First-principles data

gas-phase abstraction Ni(tmeda)Cl2 + H → Ni(CH3N(CH3)CH2CHN(CH3)CH3)Cl2 + H2, tmeda: tetramethylethylenediamine by ωB97X-D3(BJ) → bond length d_H-H (new bond in product 2) 0.76 angstrom, second-product Mayer bond order for the new H-H bond 1.00
TS of the addition channel leading to WH(OH)Cl$_{4}$ in the gas-phase reaction of WOCl$_{4}$ with H$_{2}$, singlet path by ωB97X-D3(BJ) → H–H distance of the bond being broken 1.14 angstrom, Mayer bond order of the scissile H–H bond 0.30, forming W–H bond length 1.84 angstrom, MBO of the forming W–H bond 0.60, forming H–O bond length 1.20 angstrom, MBO of the forming H–O bond 0.43
transition state of the gas-phase silylation SiHCl3 + SiHCl3 → Si2Cl6 + H2, singlet path by ωB97X-D3(BJ) → length of the forming H–H bond 1.00 angstrom, MBO(H–H) for the bond being formed 0.35
gas-phase reaction H2O + SiH(NH2)3 → H2 + Si(OH)(NH2)3, second reactant: a molecular model of a hydride on nitride; surface modeled: silicon nitride by ωB97X-D3(BJ) → H-H distance (new bond in the first product) 0.76 Å, H-H Mayer bond order (new bond in the first product) 1.00, Si–O internuclear separation for the new bond in the second-listed product 1.65 angstrom, MBO(Si–O) for the new bond in the second product 1.21, net charge on Si in the second product from Hirshfeld population analysis 0.48 e
an intermediate of the gas-phase oxidative addition RuH2(PF3)3 + H2 → RuH4(PF3)3, singlet, with both the old and the new bonds by ωB97X-D3(BJ) → breaking H–H bond length 0.86 angstrom, Mayer bond order of the H-H bond cleaved in the reaction 0.63, internuclear distance R(Ru–H) for the shorter bond formed on going from reactants to products 1.76 angstrom, Ru-H Mayer index, shorter of the reaction's new bonds 0.35, Ru···H separation for the longer bond made in the reaction 1.77 angstrom, bond order from Mayer analysis of the longer Ru–H bond formed on going from reactants to products 0.33
intermediate of the gas-phase oxidative addition Ru(Me-amd)2(CO) + H2 → RuH2(Me-amd)2(CO), singlet, with both the old and the new bonds; Me-amd: N,N'-dimethylacetamidinate by ωB97X-D3(BJ) → breaking H–H bond length 0.88 angstrom, Mayer bond order of the H-H bond cleaved in the reaction 0.59, internuclear distance R(Ru–H) for the shorter bond formed on going from reactants to products 1.69 angstrom, Ru-H Mayer index, shorter of the reaction's new bonds 0.41, Ru···H separation for the longer bond made in the reaction 1.70 angstrom, bond order from Mayer analysis of the longer Ru–H bond formed on going from reactants to products 0.39
gas-phase reaction C6H5NH2 + SiH(OSiH3)3 → H2 + Si(OSiH3)3(NHC6H5), second reactant: a molecular model of a hydride; surface modeled: silica by ωB97X-D3(BJ) → H-H distance (new bond in the first product) 0.76 Å, H-H Mayer bond order (new bond in the first product) 1.00, Si–N internuclear separation for the new bond in the second-listed product 1.71 angstrom, MBO(Si–N) for the new bond in the second product 1.18, Hirshfeld net atomic charge on the silicon atom at the site of reaction in the second product 0.59 e
gas-phase reaction between MoO$_{2}$Cl$_{2}$ and H$_{2}$ yielding the addition product Mo(OH)$_{2}$Cl$_{2}$ by ωB97X-D3(BJ) → interatomic distance across the former H–H bond in the product 4.20 angstrom, Mayer bond order between the formerly bonded H atoms in the product 0.00, new H–O bond length in the product 0.97 angstrom, Mayer bond order of the new H-O bond in the product 0.94, Hirshfeld atomic charge q(Mo) in the product 0.76 e
Pt(CH$_{3}$)$_{2}$(CO)$_{2}$ + H$_{2}$ → PtH$_{2}$(CH$_{3}$)$_{2}$(CO)$_{2}$ (gas phase, oxidative addition) by ωB97X-D3(BJ) → interatomic distance across the former H–H bond in the product 2.16 angstrom, Mayer bond order between the formerly bonded H atoms in the product 0.03, Pt-H distance (shorter new bond in the product) 1.57 Å, Pt-H Mayer bond order (shorter new bond in the product) 0.82, Pt-H distance (longer new bond in the product) 1.63 Å, Pt-H Mayer bond order (longer new bond in the product) 0.76
transition state of the gas-phase oxidative addition Ir(acac)(cod) + H2 → IrH2(acac)(cod), singlet path; acac: acetylacetonate, cod: 1,5-cyclooctadiene by ωB97X-D3(BJ) → H–H distance of the bond being broken 1.06 angstrom, Mayer bond order of the scissile H–H bond 0.45, Ir-H distance (shorter forming bond) 1.65 Å, Ir-H Mayer bond order (shorter forming bond) 0.52, Ir-H distance (longer forming bond) 1.70 Å, Ir-H Mayer bond order (longer forming bond) 0.50
the transition state of the gas-phase oxidative addition Co(CO)3 + H2 → CoH2(CO)3, doublet path, step 2 of 2 by ωB97X-D3(BJ) → breaking H–H bond length 2.81 angstrom, Mayer bond order of the H-H bond cleaved in the reaction 0.03, internuclear distance R(Co–H) for the shorter bond formed on going from reactants to products 1.51 angstrom, Co-H Mayer index, shorter of the reaction's new bonds 0.73, Co···H separation for the longer bond made in the reaction 1.54 angstrom, bond order from Mayer analysis of the longer Co–H bond formed on going from reactants to products 0.74
CoCl$_{2}$ + H$_{2}$ → CoH$_{2}$Cl$_{2}$ (gas phase, oxidative addition) by ωB97X-D3(BJ) (remark: a species has a lower, rearranged form; a species is a high-lying doublet, not what would really form) → interatomic distance across the former H–H bond in the product 2.12 angstrom, Mayer bond order between the formerly bonded H atoms in the product 0.00, new Co–H bond length in the product 1.42 angstrom, Mayer bond order of the new Co-H bond in the product 0.88, Hirshfeld atomic charge q(Co) in the product 0.23 e